Computed values

| crystal | symmetry | system | method | remark | result |
|---|---|---|---|---|---|
| eta-Fe$_{3}$Nb$_{3}$N | Fd$\bar{3}$m | (100) slab, terminated by Nb over 2 Fe | DFT-r2SCAN | - | work function 3.81 eV |
| PtFe$_{4}$W | F$\bar{4}$3m | (110) slab, terminated by 2 Fe over WFe$_{2}$Pt | DFT-r2SCAN | - | work function 3.97 eV |
| quartz (SiO$_{2}$) | P3$_{2}$21 | defect pair of an As dopant on a Si site and a C dopant on a Si site | DFT-HSE06 | shallow levels aren't counted | highest stable charge 1 e |
| Ir$_{2}$RhNb | P4/mmm | (111) slab, terminated by Ir2RhNb over Ir2RhNb | DFT-r2SCAN | - | surface energy 2.72 J/m2 |
| Ga$_{2}$Au$_{2}$AgMgY$_{3}$ | Amm2 | (102) slab, terminated by MgAg over Y and, on the other side, terminated by 2 Au over 2 Y | DFT-r2SCAN | - | mean surface energy 1.13 J/m²; mean tensile surface stress averaged over directions 1.1 N/m |
| Zn2TeSe | P-4m2 | Ni on Zn's site | r2SCAN+rVV10 with HSE06 band edges | - | zero phonon line (hole capture at charge -1) 1.44 eV; relaxation energy (hole capture at charge -1) 0.16 eV; mean phonon energy (hole capture at charge -1) 18 meV; lower bound on the Huang Rhys factor (hole capture at charge -1) 8.8; classical barrier to nonradiative capture (hole capture at charge -1) 2.49 eV; emission peak if radiative (hole capture at charge -1) 1.27 eV |
| CoGa3 | P42/mnm | dilute Mn solute | DFT-r2SCAN | it replaces Co | heat of solution at saturation 0.26 eV; change of volume 4.5 Å³ per solute atom; solute moment 1.3 μB |
| ZnBe3Se4 | P-43m | Ce on Zn's site, in the growth that favours it most | r2SCAN with HSE06 band edges | - | formation energy with Fermi level in mid gap 3.35 eV |